Li3Mg2Ni2 (space group R-3m), (10-11) surface, no spin by r²SCAN => surface energy per unit area 0.73 J/m²
triclinic GdAgHg$_7$Cd$_3$Te$_4$Se$_8$ (space group P1), (110)-oriented surface by r2SCAN+rVV10 => surface energy per unit area 0.29 J/m²